DFT results

Compound & Space group & System & Functional & Remark & Result \\
\hline
product complex (PC) for the ligand exchange WCl6(g) + Zn(C2H5)2(g) → W(C2H5)Cl5(g) + Zn(C2H5)Cl(g) & - & singlet spin state & ωB97X-D3(BJ) & - & entropy relative to the separated reactants at 298 K and 1 bar -158.9 J/(mol K); r(W–C) for the extra bond linking the two reactants 2.84 Å; MBO of the extra W–C bond between the two reactants 0.12; r(Cl–Zn) for the extra bond linking the two reactants 2.75 Å; MBO of the extra Cl–Zn bond between the two reactants 0.16; net charge of the first reactant fragment from Hirshfeld population analysis -0.18 e \\
bare Rh(111) & - & C atom (bonded to O and 2 C, and to Rh of the surface; C-O 1.37 Å, C-C 1.47 to 1.52 Å, C-surface Rh 2.12 Å) of intact adsorbed hexafluoroacetylacetone (enol), coverage 1.01 per nm² & PBEsol ΔSCF on r2SCAN+rVV10 geometries & its lab check passed, but had no case like this & C 1s binding energy (referenced to the Fermi level, calibrated to one measured line) 285.48 eV \\
gas-phase ion-pair formation e⁻ + Hnacnac → CH3NC(CH3)CHCCH3⁺ (rearranged) + NHMe⁻ + e⁻ & - & parent molecule: N,N'-dimethyl-2,4-pentanediimine (enamine) & PBE0-D3(BJ)//ωB97X-D3(BJ) & not checked against measurements & thermodynamic threshold (T = 0 K) 9.23 eV \\
hydrogen-covered (100) face of Si0.5Ge0.5 (2×1 phase, one H bound to each dimer atom) & - & band of the umbrella of CH3 bonded to N (mixed with the antisymmetric deformation of CH3 bonded to N; 7 modes per cell) at the reacting site after the step Si-H* + Hf(NMe2)4 → Si-Hf(NMe2)3* + HNMe2, cell area 1.2 nm² & r2SCAN+rVV10 & one random arrangement of the alloy; the product may have lower forms & harmonic frequency ω of the band's lowest-frequency mode 1421 1/cm; max. harmonic freq. in the band 1456 1/cm; ω_harm for an E-field along the surface normal 1451 1/cm; harmonic IR band position for light polarized parallel to the surface 1444 1/cm \\
AlBrI2/γ-TiAl(110) (Al-terminated) & - & - & optB88-vdW//rev-vdW-DF2 & the same calculation in rev-vdW-DF2 missed its lab check; some starts fell apart, so it may be short-lived & E_ads (negative if bound) -2.23 eV; reaction energy to form it from solid aluminum and gaseous HBr, HI and H2 -5.28 eV \\
Hf–O bond cleavage in Hf(OH)3-OHf(OH)3 (a cluster model of HfO2) by OH⁻ in aqueous solution & - & hydrolytic pathway, 1 M etchant, 2 added explicit waters & ωB97M-V/SMD//B3LYP-D4 & this method missed its lab check; the metal has fewer neighbors than in many solids, so may react far more easily than its film; the metal may hold too few waters; ωB97M-V's barriers on metals are below measured ones; forms with a further bridge, which can be much lower, were left out & Gibbs energy of activation at 25 °C taken as the largest increase from the reactants or any preceding minimum 57.2 kJ mol⁻¹; base-10 logarithm of the per-bond Eyring rate in s⁻¹ at 25 °C and an etchant concentration of 1 mol L⁻¹ 2.8 \\
Si(100)-(2×1) with one OH and one H coadsorbed on each dimer in a non-alternating arrangement along the row & - & O atom (bonded to Mo; one of 2 alike) of intact adsorbed MoO2Cl2, at a coverage of 0.85/nm² & HSE06 ΔSCF on r2SCAN+rVV10 geometries & not checked against measurements; at best metastable, as a reacted form is lower; less sure, as electrons probably drifted into a level that the hole pulls down & O 1s binding energy shift relative to O bonded to Mo in gas-phase MoO2Cl2 -3.03 eV \\
C at the coincidence interface of Ru(0001) with Ti(0001) & - & one solute atom per 1.01 nm², matched at 16:13 surface cells, rotated by 13.9°, Ti strained by 2.2% and 2.2% & r²SCAN & not checked against measurements; an idealized interface, with no sites tried inside the Ti; a lower, rearranged form isn't counted; the conductor would break within itself first & energy to move a solute from an interstitial site in bulk Ru to the Ru fracture surface (negative if bound) -1.79 eV \\
NiAl & Pm-3m & Zn migration by the vacancy mechanism, on Ni's site, paired with a vacancy of Ni & PBEsol on r2SCAN geometries & the same calculation in r2SCAN missed its lab check; an upper bound & activation energy for diffusion with a frozen-in vacancy concentration 2.65 eV \\
the aqueous reaction H3PO4 + SiF3(OGe(OH)3) → SiF3(OP(O)(OH)2) + Ge(OH)4 & - & undissociated molecules at 1 mol/L in pure water, no explicit solvent & PBE0-D3(BJ)/SMD//B3LYP-D4 & checked against only a few measurements & Gibbs free energy change for the reaction at 25 °C 20.2 kJ mol⁻¹ \\
a free-standing (011) film of 8 cation layers cut from monoclinic (P21/c) HfO2 & - & with 1 × (O replaced by NH) on each face per 37 Å² cell & one-shot HSE06 on r2SCAN+rVV10 orbitals and geometries & not checked against measurements; sensitive to the arrangement of H; the k-mesh can miss a band edge & Eea relative to the bulk conduction-band edge (mean of both sides) 1.38 eV \\
t-phase Hf0.5Zr0.5O2 (space group P42/nmc) & - & coherent with the (011) plane of the polar phase at +1% biaxial strain, in its own most stable orientation, one SQS supercell (Hf16Zr16O64) & r2SCAN+rVV10 & this method missed its lab check; linear only in small fields; functionals disagree widely & orientationally averaged static dielectric constant, clamped cell 164.6; static permittivity normal to the film at fixed strain, with its fourfold axis in the film's plane 66.3; minimum principal value of the static relative permittivity tensor at fixed strain 17.4; intermediate principal component of the static permittivity tensor (clamped) 66.3; maximum principal static dielectric constant, strain-clamped 410.0 \\